Computed values

At the r²SCAN+U, with Yb²⁺ and U = 5 eV level, Yb2PdGe6 (space group Amm2) (U: 5, valence: 2) shows a r2SCAN+U band gap including 4f electrons of 0.00 eV.

At the r²SCANh level, ZnInBS$_{4}$ (space group I-4) shows a formation enthalpy of -0.74 eV per atom.

At the r²SCAN level, Ag2MgO3 (space group I-4m2) shows a formation enthalpy of -1.02 eV per atom.

According to HSE, Pb2ZnWO6 (space group R3) has a volume per atom of 13.3 A^3/atom.

At the HSE level, tin dioxide (space group Imm2) shows a formation enthalpy of -1.47 eV per atom. In experiments on SnO2 (tetragonal, P42/mnm), the formation enthalpy is -1.995 eV/atom (298.15 K).

At the r²SCAN level, HfCoAs (space group F-43m) shows a formation enthalpy of -0.82 eV per atom.

At the BEEF-vdW level, Heusler ScNi$_{2}$Sn shows a ρ of 7.50 g/cm3 and a D(E$_{F}$) of 0.65 per eV per atom.

According to a learned potential, on a structure that the potential relaxed and DFT didn't, NbTeCl (space group Pnma) has a V$_{MLIP}$ (MLIP-relaxed geometry, not DFT-relaxed) of 24.25 A^3/atom, an energy of formation ΔE$_{f}$ from a machine-learned interatomic potential at the geometry optimized with that potential rather than DFT of -0.997 eV per atom and a MLIP energy above competing phases (MLIP-relaxed structure, no DFT relaxation) of 30 meV atom⁻¹.

At the r²SCAN+rVV10 level, NaYCl$_{4}$ (space group Imma) shows a calculated band gap of 4.72 eV.

According to r²SCAN, BaCdSiS$_{4}$ (space group I-4) has a magnetic moment per atom of 0.00 Bohr magnetons per atom.

At the r²SCAN+U level, MnSbO4 (space group P21/c) (remark: the magnetic order is undecided) shows a largest local moment of 3.38 Bohr magnetons, a spontaneous magnetization of 0.71 T and an energy gain of the FM state over the most stable alternative spin configuration of 1 meV per magnetic atom.

At the r²SCAN+rVV10 level, BiAuOS (space group Cmme) shows a magnetic moment per atom of 0.00 Bohr magnetons per atom.

According to r²SCAN+U, Cu$_{2}$Ni$_{2}$MnF$_{10}$ (space group P2$_{1}$/c) has a magnetic moment per atom of 0.00 Bohr magnetons per atom.

According to r²SCAN, lithium aluminum disulfide (space group I-42d) has a magnetic moment per atom of 0.00 Bohr magnetons per atom.

At the TASK level, elpasolite Rb$_{2}$NaAlF$_{6}$ (space group Fm-3m) shows a calculated difference between the minimum direct gap and the fundamental gap with the TASK functional of 0.00 eV.

According to r²SCAN+U, Ba4Fe4O11 (space group Cmmm) has a ρ of 6.22 g/cm3.

According to HSE06+D3, PdPtI$_{4}$ (space group P2$_{1}$) has a formation enthalpy of -0.25 eV per atom.

According to r²SCAN, Sr$_{2}$BiGaO$_{6}$ (space group I4/m) has a ρ of 7.02 g/cm3, an energy above the convex hull of competing phases of 22 meV atom⁻¹ and an E$_{coh}$ of 4.76 eV per atom.

According to r²SCAN, Cs$_{3}$Li$_{2}$Cl$_{5}$ (space group P-4m2) has a formation enthalpy of -2.17 eV per atom.

According to r²SCAN+U, BeCoF$_{4}$ (space group I-4) (remark: the magnetic order is undecided) has a magnetic moment per atom of 0.50 Bohr magnetons per atom.

According to r²SCAN+U, MgCoO$_{2}$ (space group P2$_{1}$/m) has a volume per atom of 9.5 A^3/atom.

At the r²SCAN level, VFeRh (space group I4mm) shows a ρ of 8.78 g/cm3, an energy above the convex hull of competing phases of 79 meV atom⁻¹, an E$_{coh}$ of 5.15 eV per atom and a D(E$_{F}$) of 0.54 per eV per atom.

According to PBEsol+DMFT at 600 K, paramagnetic, CoMnO3 (space group R-3) (double counting: following, kelvin: 600) has an E$_{g}$ (DMFT, paramagnetic) of 2.5 eV, a largest persistent on-site moment along one axis in the paramagnetic DMFT solution of 3.0 Bohr magnetons and a largest DMFT instantaneous on-site magnetic moment (z component) of 3.14 Bohr magnetons.

According to r²SCAN, KCO (space group I4/mmm) has a formation enthalpy of -0.93 eV per atom.

According to r²SCAN, gadolinium oxyfluoride (space group I4/m) (gap: HSE06, wavelength: 589, thickness: 500) has a calculated Kane parameter E$_{p}$ for the transition across the lowest direct bandgap of 0.00 eV.

At the r²SCAN level, NbNiAl (space group Cmcm) shows a ρ of 7.04 g/cm3, an energy above the convex hull of competing phases of -26 meV atom⁻¹, an E$_{coh}$ of 5.39 eV per atom and a D(E$_{F}$) of 0.66 per eV per atom.

At the r²SCAN+rVV10 level, K3YCl6 (space group Fm-3m) shows a formation enthalpy of -2.40 eV per atom.

At the r²SCAN level, CaAu$_{2}$GaAl (space group P4/nmm) shows a formation enthalpy of -0.66 eV per atom.

At the r²SCAN+D4 level, LaTeI (space group Pmmn) (remark: the crystal is unstable) shows a ΔE for release of solid I of 1.67 eV per I atom.

According to r²SCAN+rVV10, Si$_{2}$H$_{3}$O(OH)Cl$_{2}$ (space group P1) has a magnetic moment per atom of 0.00 Bohr magnetons per atom.

At the HSE level, KCu$_{5}$S$_{3}$ (space group P2/m) shows a calculated min. direct gap of 1.13 eV.

At the r²SCAN level, CsAu$_{2}$TaTe$_{4}$ (space group P2) shows a volume per atom of 39.1 A^3/atom.